DFT-r2SCAN predicts that TiIrGe (112) [Pnma, No. 62] has a vacuum work function of 4.64 eV.
DFT-r2SCAN gives Cu (110) [Im-3m, No. 229] a vacuum work function of 4.76 eV. Experimentally, Cu (Fm-3m) has a work function of 4.5 eV (single crystal, (110) face, angle-resolved photoemission).
DFT-r2SCAN predicts that the (10-10) surface of Nb2CP [P63/mmc] has a vacuum work function of 4.34 eV.
DFT-r2SCAN predicts that Y<sub>3</sub>Cu<sub>4</sub>Si<sub>4</sub> (121) [Immm, No. 71] has a vacuum work function of 3.90 eV.
DFT-r2SCAN gives HfCuGe<sub>2</sub> (111) [P4/nmm, No. 129] a vacuum work function of 4.57 eV.
DFT-r2SCAN gives δ′-Ti<sub>2</sub>N (001) a vacuum work function of 3.59 eV.
DFT-r2SCAN predicts that the (116) surface of YFe2Si2 [I4/mmm] has a vacuum work function of 3.99 eV.
DFT-r2SCAN predicts that SrCd<sub>2</sub>Ga<sub>2</sub> (101) [I4/mmm, No. 139] has a vacuum work function of 3.15 eV.
DFT-PBEsol predicts that the (110) surface of Sc3Ga4 [Immm] has a vacuum work function of 3.91 eV.
DFT-r2SCAN gives L12 YAl<sub>3</sub> (210) a vacuum work function of 3.39 eV.
DFT-r2SCAN gives CsCl-type CaCd (111) a vacuum work function of 2.93 eV.
r²SCAN+rVV10 gives La<sub>3</sub>MgBi<sub>5</sub> (30-34) [P6<sub>3</sub>/mcm, No. 193] a vacuum work function of 3.96 eV.